{"compound": "CoFeGaHf", "space_group": "F-43m", "system": "Ni-on-Co substitution (NiCo), substituted fraction x = 1/8", "method": "HSE06 hybrid DFT", "electronic DOS in a window of about ±0.4 eV centered on the Fermi energy [states/eV per atom]": 0.256}
{"compound": "La2Ag3InAl4", "space_group": "P-4m2", "system": "Au substituting for Ag (5-fold site), 1 in 12", "method": "DFT (PBEsol)", "electronic DOS in a window of about ±0.4 eV centered on the Fermi energy [states/eV per atom]": 0.467}
{"compound": "L12 Cu3Pd", "space_group": "Pm-3m", "system": "Ta-on-Pd substitution (TaPd), substituted fraction x = 1/8", "method": "LDA (VWN)", "electronic DOS in a window of about ±0.4 eV centered on the Fermi energy [states/eV per atom]": 0.430}
{"compound": "NbS3Se3Ta3", "space_group": "Pm", "method": "HSE06 hybrid DFT", "electronic DOS in a window of about ±0.4 eV centered on the Fermi energy [states/eV per atom]": 0.291, "enthalpy of mixing ΔH_mix from the Pm end members Nb4Se3S3 and Ta4Se3S3 [meV/atom]": -8.472}
{"compound": "IrPdNi2Si2", "space_group": "P4mm", "method": "HSE06 hybrid DFT", "electronic DOS in a window of about ±0.4 eV centered on the Fermi energy [states/eV per atom]": 0.264}
{"compound": "K3O9ScTa2", "space_group": "P-3m1", "method": "WC", "electronic DOS in a window of about ±0.4 eV centered on the Fermi energy [states/eV per atom]": 0.558}
{"compound": "HfNi2Si3", "space_group": "C2/m", "system": "neutral Hf self-interstitial (Hf(i)), calculated in a cell of 48 atoms", "method": "HSE06 hybrid DFT", "electronic DOS in a window of about ±0.4 eV centered on the Fermi energy [states/eV per atom]": 0.300}
{"compound": "MnNi5Pt2", "space_group": "Pmmm", "system": "Li-on-Ni substitution (LiNi) (site 2 of 4), substituted fraction x = 1/20", "method": "r2SCAN meta-GGA", "electronic DOS in a window of about ±0.4 eV centered on the Fermi energy [states/eV per atom]": 0.822, "spin polarization near E_F [%]": -55.29, "net spin magnetic moment per cell [μ_B]": 32.93, "largest atomic spin magnetic moment [μ_B]": 3.874}
{"compound": "C6Cr23", "space_group": "Fm-3m", "system": "Al-on-Cr substitution (AlCr) (4-fold site), substituted fraction x = 1/23", "method": "HSE06 hybrid DFT", "electronic DOS in a window of about ±0.4 eV centered on the Fermi energy [states/eV per atom]": 0.591}
{"compound": "Ag7Au2InSn2", "space_group": "P3m1", "system": "neutral N in an interstitial position (N(i)), calculated in a cell of 48 atoms", "method": "BEEF-vdW", "electronic DOS in a window of about ±0.4 eV centered on the Fermi energy [states/eV per atom]": 0.290}
{"compound": "Mn3FeAl4", "space_group": "P4/mmm", "system": "neutral Al-on-Mn antisite (next to 8 Al and 6 Mn), 32-atom cell", "method": "MS-B86bl", "electronic DOS in a window of about ±0.4 eV centered on the Fermi energy [states/eV per atom]": 0.615, "spin polarization near E_F [%]": -38.15, "net spin magnetic moment per cell [μ_B]": 22.16, "largest atomic spin magnetic moment [μ_B]": 2.304}
{"compound": "Ni5Ta", "space_group": "F-43m", "system": "Fe-on-Ni substitution (FeNi) (16-fold site), substituted fraction x = 1/20", "method": "vdW-DF-cx", "electronic DOS in a window of about ±0.4 eV centered on the Fermi energy [states/eV per atom]": 0.939, "spin polarization near E_F [%]": -19.80, "net spin magnetic moment per cell [μ_B]": 3.567, "largest atomic spin magnetic moment [μ_B]": 2.539}
{"compound": "AgRh4Sn3Sr2", "space_group": "P-4m2", "system": "neutral Ar in an interstitial position (Ar(i)), calculated in a cell of 30 atoms", "method": "r2SCAN+SOC", "electronic DOS in a window of about ±0.4 eV centered on the Fermi energy [states/eV per atom]": 0.455}
{"compound": "BCP2Ru4Y2", "space_group": "C2/m", "method": "DFT-LDA", "electronic DOS in a window of about ±0.4 eV centered on the Fermi energy [states/eV per atom]": 0.455}
{"compound": "CaMnRuSi2", "space_group": "I-4m2", "system": "Ga-on-Si substitution (GaSi), substituted fraction x = 1/10", "method": "r2SCAN+rVV10", "electronic DOS in a window of about ±0.4 eV centered on the Fermi energy [states/eV per atom]": 0.485, "spin polarization near E_F [%]": -15.91, "net spin magnetic moment per cell [μ_B]": 14.04, "largest atomic spin magnetic moment [μ_B]": 3.303}
{"compound": "C4NbSi3", "space_group": "Pm", "system": "Ge-on-C substitution (GeC) (site 1 of 8), substituted fraction x = 1/16", "method": "GFN1-xTB (tight binding)", "electronic DOS in a window of about ±0.4 eV centered on the Fermi energy [states/eV per atom]": 0.435}
{"compound": "Ga3InN2Sb2", "space_group": "C2", "method": "HSE06 hybrid DFT", "electronic DOS in a window of about ±0.4 eV centered on the Fermi energy [states/eV per atom]": 0.061}
{"compound": "Al8Mo2W", "space_group": "C2/m", "method": "r2SCAN meta-GGA", "electronic DOS in a window of about ±0.4 eV centered on the Fermi energy [states/eV per atom]": 0.167}
{"compound": "rock-salt TaC", "space_group": "Fm-3m", "method": "MS-B86bl", "electronic DOS in a window of about ±0.4 eV centered on the Fermi energy [states/eV per atom]": 0.306}
{"compound": "GaNiPtRh", "space_group": "F-43m", "system": "Ru-on-Pt substitution (RuPt), substituted fraction x = 1/8", "method": "r2SCAN meta-GGA", "electronic DOS in a window of about ±0.4 eV centered on the Fermi energy [states/eV per atom]": 0.735, "spin polarization near E_F [%]": -63.42, "net spin magnetic moment per cell [μ_B]": 11, "largest atomic spin magnetic moment [μ_B]": 0.998}
{"compound": "AsBi2PSc4", "space_group": "P2/m", "method": "r2SCAN+SOC", "electronic DOS in a window of about ±0.4 eV centered on the Fermi energy [states/eV per atom]": 0.293}
{"compound": "Ca2Co3O8", "space_group": "C2/m", "system": "Cl-on-O substitution (ClO) (site 1 of 3), substituted fraction x = 1/16", "method": "r2SCAN meta-GGA", "electronic DOS in a window of about ±0.4 eV centered on the Fermi energy [states/eV per atom]": 0.284, "spin polarization near E_F [%]": -90.01, "net spin magnetic moment per cell [μ_B]": 5, "largest atomic spin magnetic moment [μ_B]": 0.721}
{"compound": "HfS2SnTe2", "space_group": "P-3m1", "system": "neutral Sn-site vacancy (VSn), calculated in a cell of 24 atoms", "method": "r2SCAN+D3(BJ)", "electronic DOS in a window of about ±0.4 eV centered on the Fermi energy [states/eV per atom]": 0.208}
{"compound": "CSi5", "space_group": "P2/m", "method": "HSEsol", "electronic DOS in a window of about ±0.4 eV centered on the Fermi energy [states/eV per atom]": 0.055}
{"compound": "La8PSn5", "space_group": "I-4", "system": "neutral La-site vacancy (VLa) (9-fold site), calculated in a cell of 28 atoms", "method": "DFT (PBEsol)", "electronic DOS in a window of about ±0.4 eV centered on the Fermi energy [states/eV per atom]": 0.741}
{"compound": "AgMgSe4Zn2", "space_group": "I-42m", "system": "Hg-on-Zn substitution (HgZn), substituted fraction x = 1/8", "method": "r2SCAN-L", "electronic DOS in a window of about ±0.4 eV centered on the Fermi energy [states/eV per atom]": 0.545}
{"compound": "NbTe8Zr3", "space_group": "R-3m", "method": "r2SCAN meta-GGA", "electronic DOS in a window of about ±0.4 eV centered on the Fermi energy [states/eV per atom]": 0.416}
{"compound": "Bi2CuPd9", "space_group": "P4/mmm", "system": "neutral Bi-site vacancy (VBi), calculated in a cell of 24 atoms", "method": "r2SCAN meta-GGA", "electronic DOS in a window of about ±0.4 eV centered on the Fermi energy [states/eV per atom]": 0.824}
{"compound": "Hf2Se2Te4Zr", "space_group": "P3m1", "system": "Sb-on-Se substitution (SbSe) (next to 3 Zr), substituted fraction x = 1/8", "method": "rev-vdW-DF2", "electronic DOS in a window of about ±0.4 eV centered on the Fermi energy [states/eV per atom]": 0.246}
{"compound": "Co4GaAl3", "space_group": "Pmmm", "method": "AM05", "electronic DOS in a window of about ±0.4 eV centered on the Fermi energy [states/eV per atom]": 0.530}
{"compound": "CNTa2", "space_group": "P-6m2", "system": "S-on-C substitution (SC), substituted fraction x = 1/8", "method": "HSEsol", "electronic DOS in a window of about ±0.4 eV centered on the Fermi energy [states/eV per atom]": 0.352}
{"compound": "Ta3W3B4", "space_group": "C2", "system": "neutral B vacancy (site 2 of 3), 30-atom cell", "method": "r2SCAN meta-GGA", "electronic DOS in a window of about ±0.4 eV centered on the Fermi energy [states/eV per atom]": 0.281}